Simulation summary

orthorhombic Cd₂HgS₃ (Imm2) | GGA-PBEsol | density: 5.764 g/cm³ | mean distance to the nearest neighbour: 2.530 Å | lattice constant a: 4.143 Å | lattice constant b: 12.41 Å | lattice constant c: 5.845 Å | mean distance from the Hg site to its 4 nearest neighbours: 2.548 Å
CsK2Au3Bi2 (R-3m) | HSE | density: 7.416 g/cm³ | mean distance to the nearest neighbour: 3.121 Å | lattice constant a: 6.495 Å | lattice constant c: 22.43 Å | mean distance from K to its 14 nearest neighbours: 3.814 Å